Calculated properties

* Sr$_2$AgAu$_3$Sn$_4$ (space group P$\bar{4}$m2, No. 115): r2SCAN λ at the reflectance dip 550 nm, minimum reflectance of the dip 42 %